Within HSE06, Cu₄CoSn₂S₇ in C2 (remark: not the ground state) is found to have a hole conductivity effective mass (directional harmonic mean) of 0.379 m_0 and a maximum site-projected spin moment of 2.554 Bohr magnetons. Within LDA, Zn₆Se₄TeS in C222 is found to have a hole conductivity effective mass (directional harmonic mean) of 0.233 m_0. Within r²SCAN+D3(BJ)-ATM, Sn₂O₃ in C2/m is found to have a hole conductivity effective mass (directional harmonic mean) of 1.027 m_0. Within rVV10, a two-dimensional crystal of PbCdSn₂S₄ in Pm (2 monolayers) (remark: doubtful: the gap is so narrow that the bands may be inverted) is found to have a hole conductivity effective mass (directional harmonic mean) of 0.319 m_0. Mn2CuAs2O8 in P-1 was studied in HSE12, where its hole conductivity effective mass (directional harmonic mean) equals 2.304 m_0 and its maximum site-projected spin moment equals 4.370 Bohr magnetons. Within PBEsol, Ba₃As₂S₈ in P3̄m1 (remark: doubtful) is found to have a hole conductivity effective mass (directional harmonic mean) of 0.651 m_0. Within r²SCAN+D3(BJ), a sheet of MnS2O6F2 in P-3 (3 layers) (remark: doubtful) is found to have a hole conductivity effective mass (directional harmonic mean) of 4.891 m_0. Within SOGGA11, Ca₆SeTe₂S₃ in C2 is found to have a hole conductivity effective mass (directional harmonic mean) of 0.405 m_0, a Voigt–Reuss–Hill shear modulus of 28.19 GPa, a Hill-averaged Young's modulus of 69.50 GPa, a highest phonon frequency at q = 0 for the cell used in the calculation of 254.1 cm^-1, an isotropic Poisson ratio (VRH) of 0.233 and a polycrystalline longitudinal elastic wave velocity v_l of 4.875 km/s.